When a regular Si-O bond near the interface of orthorhombic Hf0.5Zr0.5O2(100) on amorphous SiO2 (0.6 Å into the amorphous SiO2 from interface 1, total charge 0, reaction: among the atoms of Si-O + HF, a step that breaks Hf-O, Hf-O, Si-O, Si-F and O-H and forms Hf-O, Hf-O, Si-F, Si-O and O-H) is calculated with r2SCAN+rVV10 (remark: one path at one site in one model; a more direct path may be much lower; may include a change elsewhere in the stack; more than one step, with one saddle converged; not checked against measurements), the energy of the transition state relative to the neutral site alone and HF in the gas is 0.90 eV.
When regular network Hf-O bond near the interface of a-InGa3Zn2O8 with an a-HfO2 overlayer (3.0 Å into the amorphous HfO2 from interface 1, total charge 0, reaction: among the atoms of Hf-O + HF, a step that breaks O-Hf, O-H, O-Hf, O-Hf, Hf-O, Hf-O and Hf-F and forms Zn-O, O-Hf, O-Hf, O-Hf, O-Hf, O-Hf, O-H, Hf-F, Hf-O, Hf-F and Hf-O) is calculated with HSE06 (remark: one path at one site in one model; a more direct path may be much lower; may include a change elsewhere in the stack; more than one step, with one saddle converged; not checked against measurements), the energy of the transition state relative to the neutral site alone and HF in the gas is 0.47 eV.
We ran r2SCAN+rVV10 on a regular Ge-O bond near the interface of GeO2 on Ge(001) (1.4 Å into the amorphous GeO2 from interface 1, total charge 0, reaction: Ge-O + HF → Ge-F + H-O) (remark: one path at one site in one model; may include a change elsewhere in the stack; the bonds that change differ from those named; more than one step, with one saddle converged; not checked against measurements) and found that its energy of the transition state relative to the neutral site alone and HF in the gas is 0.02 eV.
When regular network In-O bond near the interface of a-InGaZn4O7 with an a-HfO2 overlayer (0.7 Å into the amorphous InGaZn4O7 from interface 2, total charge 0, reaction: among the atoms of In-O + HF, a step that breaks Ga-F, Zn-O, Zn-O, Zn-O, O-Hf, Hf-O, Hf-O and O-H and forms Zn-F, Zn-O, Zn-O, O-Hf, O-Hf, Hf-O, Hf-O and O-H) is calculated with HSE06 (remark: one path at one site in one model; a more direct path may be much lower; an end point may not be fully relaxed; may include a change elsewhere in the stack; more than one step, with one saddle converged; not checked against measurements), the energy of the transition state relative to the neutral site alone and HF in the gas is 0.31 eV.